| formula | space group | system | method | remark | result |
|---|---|---|---|---|---|
| excess hydrogen atom in a-Ti<sub>47</sub>N<sub>33</sub>O<sub>20</sub> | - | in one cell, at the highest saddle of the easiest endless path, with nearby atoms Ti 1.74, N 2.31, O 2.32 Å away | r2SCAN meta-GGA | a learned potential made the glass | q<sub>Bader</sub>(H) -0.45 e; approximate partial atomic volume of hydrogen 2.0 Å3; greatest distance moved by a host atom (one of the oxygen atoms) 0.40 Å |
| substitutional hydrogen on an oxygen site, H_O, in amorphous indium tin zinc oxide (In:Sn:Zn = 1:1:1) | - | charge: 0, H–Sn bonds: 1.83 Å and 2.12 Å, nearest O to H: 2.52 Å | r2SCAN meta-GGA | a learned potential made the glass | net Bader charge of H -0.42 e |
| CoSi<sub>2</sub> | Fm-3m, no. 225 | bound H–vacancy pair, with the vacancy on the Co site,, H coordinated by 2 Si | r2SCAN meta-GGA | - | H Bader charge -0.72 e; hydrogen atomic volume V from Bader partitioning 6.0 Å3 |
| Rh | Fm-3m, no. 225 | cleavage along a (111) plane decorated with H interstitials, Γ_H = 5.33 nm⁻² (1 per 3 primitive 2D cells), cell charge q = 0, cut between atomic planes spaced by 2.19 Å, post-cleavage state with H on the geometry-optimized surface | r2SCAN meta-GGA | r2SCAN probably overstates the clean faces' magnetism | H Bader charge -0.18 e; minimum H-Rh distance 1.841 Å; H height above the topmost host atom 0.95 Å; magnetic moment on the H atom 0.00 μ_B |
| H_O in a-InTiO (In:Ti = 5:1) | - | charge: 0, H–In bonds: 1.92 Å, 2.07 Å, 2.18 Å, H to nearest O: 2.53 Å | r2SCAN meta-GGA | a learned potential made the glass | net Bader charge of H -0.48 e |
| H_O in a-InWO (In:W = 5:1) | - | charge: 0, H–In bonds: 1.75 Å and 2.34 Å, nearest O to H: 2.55 Å | r2SCAN meta-GGA | a learned potential made the glass | net Bader charge of H -0.41 e |
| an O vacancy holding one H in amorphous In-Hf-Zn oxide (In:Hf:Zn = 3:1:2) | - | charge 0, with H bonded to In at 1.89 Å, In at 2.30 Å, and 2.67 Å from the nearest O | r2SCAN meta-GGA | a learned potential made the glass | net Bader charge of H -0.47 e |